First-principles data

HSE03 predicts that a neutral As antisite on the P site (site 5 of 6) in monoclinic Nb4AsP3 [No. 8] (calculated in a cell of 32 atoms) has a density of states within about 0.4 eV of the Fermi level of 0.179 states/eV per atom.
DFT (PBEsol) gives monoclinic Ag4Ni5 [No. 12] a volume of 13 Å³ per atom.
r2SCAN meta-GGA predicts that a neutral O vacancy (site 1 of 2) in Hf4O [R-3] (30-atom cell, O-rich) (remark: doubtful) has a formation energy of 5.6 eV.
DFT (PBEsol) gives cubic TiOsRuSi [No. 216] a formation energy of -0.8 eV per atom.
DFT (PBEsol) predicts that a hexagonal Cu3Sn(0001) slab [No. 194] (4.2 Å thin film) has a density of states within about 0.2 eV of the Fermi level of 0.519 states/eV per atom.
DFT-LDA gives a neutral Se vacancy (3-fold site) in PdV2S2Se4 [C2/m] (27-atom cell) a density of states within about 0.4 eV of the Fermi level of 0.460 states/eV per atom, a spin polarisation near the Fermi level of 3.31 %, a net spin moment of the cell of 0.590 μB and a largest spin moment on one atom of 0.245 μB.
DFT-LDA gives a rhombohedral Ti2In2N(10-11) slab [No. 166] (5.4 Å thin film) a computed band gap of 0.0 eV.
HSE06 hybrid DFT predicts that a monoclinic InGa2As3(100) slab [No. 5] (12.3 Å thin film) has an electron affinity of 3.8 eV.
HSE06 hybrid DFT gives a tetragonal TiTaSb(100) slab [No. 139] (6.0 Å thin film) (remark: doubtful: it includes the strain energy of another functional's geometry) a surface energy of 1.8 J/m².
r2SCAN+rVV10 predicts that an Ir substitutional in hcp cobalt metal [No. 194] (1-in-36 replacement) has a substitution energy of 0.0 eV.
OFR2 gives a neutral vacant Mg site in tetragonal MgYPd2 [No. 123] (calculated in a cell of 32 atoms) a density of states within about 0.4 eV of the Fermi level of 0.416 states/eV per atom.
r2SCAN+SOC predicts that a cubic MgRhSb(110) slab [No. 216] (6.6 Å thin film) has a density of states within about 0.2 eV of the Fermi level of 0.517 states/eV per atom.